Compound & System & Theory & Remark & Result \\
\hline
F⁻ attack on a GeH$_{2}$(SiH$_{3}$)-OH cluster representing SiGe with Ge–O bond rupture in aqueous medium & 3 additional explicit water molecules, 1 M etchant, associative mechanism & LC-ωPBE-D3(BJ)/SMD//B3LYP-D4 & this method missed its lab check; the change with temperature is unreliable; rough, as its top isn't a saddle & log10 of the Eyring rate constant per bond (s⁻¹) at 80 °C and 1 M etchant -1.4 \\
H$_{3}$PO$_{4}$-induced Hf–O bond scission in Hf(OH)$_{3}$-OSi(OH)$_{3}$ (a cluster representing hafnium silicate) in water & pathway with the entering group first bound to the metal, at 1 M etchant with 3 more explicit waters & LC-ωPBE-D3(BJ)/SMD//B3LYP-D4 & this method missed its lab check; the change with temperature is unreliable; the metal has fewer neighbors than in many solids, so may react far more easily than its film; the metal may hold too few waters; ωB97M-V's barriers on metals are below measured ones; forms with a further bridge, which can be much lower, were left out & log10 of the Eyring rate constant per bond (s⁻¹) at 80 °C and 1 M etchant 3.8; log10 of the Eyring rate constant per bond (s⁻¹) at 160 °C and 1 M etchant 5.4 \\
aqueous reaction in which ethaneperoxoic acid oxidizes Si(OH)$_{2}$F-H at its Si–H bond & 3 more waters included explicitly, 1 mol dm⁻³ etchant, oxidation proceeds stepwise & r2SCAN-D4/SMD//B3LYP-D4 & this method missed its lab check; the change with temperature is unreliable & log10 of the Eyring rate constant per bond (s⁻¹) at 80 °C and 1 M etchant 5.5 \\
rupture of the Si–O linkage of Si(OSiH$_{3}$)$_{2}$F-OSiH$_{3}$ (a molecular model of SiO$_{2}$) on attack by HF together with H$_{3}$PO$_{4}$ in water & with 3 extra water molecules treated explicitly, 1 mol L⁻¹ preassembled etchant, via an associative pathway & ωB97M-V/C-PCM//B3LYP-D4 & this method missed its lab check; the change with temperature is unreliable & log10 of the per-bond transition state theory rate in s⁻¹ at 80 °C with 1 M preformed etchant complex 0.5; log10 of the per-bond transition state theory rate in s⁻¹ at 160 °C with 1 M preformed etchant complex 0.7 \\
the aqueous cleavage of the Ge-O bond of Ge(GeH3)3-OH (a cluster model of germanium) by H3PO4 & 3 further explicit waters, etchant at 1 mol/L, associative path & PBE0-D3(BJ)/SMD//B3LYP-D4 & this method missed its lab check; the change with temperature is unreliable; rough, as its top isn't a saddle & log10 of the Eyring rate constant per bond (s⁻¹) at 80 °C and 1 M etchant 3.5; log10 of the Eyring rate constant per bond (s⁻¹) at 160 °C and 1 M etchant 3.4 \\
aqueous cleavage of the Si-H bond of Si(NH2)3-H (a cluster model of hydrogen-rich nitride or polysilazane) by water & in neat water with 3 additional explicit waters, associative route & ωB97M-V/C-PCM//B3LYP-D4 & this method missed its lab check; the change with temperature is unreliable; probably overstates the barrier, as another protonated group would leave first & log10(k$_{Eyring}$/s⁻¹) per bond at 80 °C in pure water 0.1; log10(k$_{Eyring}$/s⁻¹) per bond at 160 °C in pure water 1.3 \\
OH⁻-induced splitting of SiF$_{3}$-SnH$_{3}$ (SiGeSn model cluster) at its Si–Sn bond under aqueous conditions & 3 additional explicit water molecules, 1 M etchant, associative mechanism & PBE0-D3(BJ)/SMD//B3LYP-D4 & this method missed its lab check; the change with temperature is unreliable; rough, as its top isn't a saddle & log10 of the Eyring rate constant per bond (s⁻¹) at 80 °C and 1 M etchant 5.9 \\
H$_{2}$SO$_{4}$-assisted hydrolysis of the Si–O bond in the SiO$_{2}$ cluster model Si(OSiH$_{3}$)$_{2}$(OH)-OSiH$_{3}$ in aqueous solution & with 3 extra water molecules treated explicitly, 1 mol L⁻¹ preassembled etchant, via an associative pathway & ωB97M-V/C-PCM//B3LYP-D4 & this method missed its lab check; the change with temperature is unreliable & log10 of the per-bond transition state theory rate in s⁻¹ at 80 °C with 1 M preformed etchant complex 0.5; log10 of the per-bond transition state theory rate in s⁻¹ at 160 °C with 1 M preformed etchant complex 0.8 \\
hydrolytic cleavage of the silicon–oxygen bond of the SiO$_{2}$ model compound SiF$_{3}$-OSi(OSiH$_{3}$)$_{3}$ by H2O in an aqueous medium & in neat water with 3 additional explicit waters, associative route & ωB97M-V/C-PCM//B3LYP-D4 & this method missed its lab check; the change with temperature is unreliable & log10(k$_{Eyring}$/s⁻¹) per bond at 80 °C in pure water 4.9; log10(k$_{Eyring}$/s⁻¹) per bond at 160 °C in pure water 4.5 \\
ClO⁻ oxidation of the germanium–hydrogen bond of GeH(GeH$_{3}$)$_{2}$-H, a cluster representing germanium, in aqueous medium & extra explicit H2O: 3, etchant: 1 mol/L, mechanism: one-step oxidation & PBE0-D3(BJ)/SMD//B3LYP-D4 & this method missed its lab check; the change with temperature is unreliable; B3LYP-D4 and ωB97M-V disagree, so the saddle may be misplaced; ωB97M-V's barriers for Ge and SiGe are far above those from measured etch rates & log10 of the Eyring rate constant per bond (s⁻¹) at 80 °C and 1 M etchant -3.7 \\
aqueous SiH$_{2}$(OH)-Ge(GeH$_{3}$)$_{3}$ + HF reaction (Si–Ge cleavage, SiGe cluster model) & 3 additional explicit water molecules, 1 M etchant, associative mechanism & ωB97M-V/C-PCM//B3LYP-D4 & this method missed its lab check; the change with temperature is unreliable; ωB97M-V's barriers for Ge and SiGe are far above those from measured etch rates & log10 of the Eyring rate constant per bond (s⁻¹) at 80 °C and 1 M etchant 0.8 \\
hydrolytic cleavage of the silicon–germanium bond of the SiGe model compound SiH$_{2}$(GeH$_{3}$)-GeH$_{3}$ by H2O in an aqueous medium & in neat water with 3 additional explicit waters, associative route & DLPNO-CCSD(T)/CBS//B3LYP-D4 plus ωB97M-V/SMD solvation & this method missed its lab check; the change with temperature is unreliable; ωB97M-V's barriers for Ge and SiGe are far above those from measured etch rates & log10(k$_{Eyring}$/s⁻¹) per bond at 80 °C in pure water -7.8; log10(k$_{Eyring}$/s⁻¹) per bond at 160 °C in pure water -5.5 \\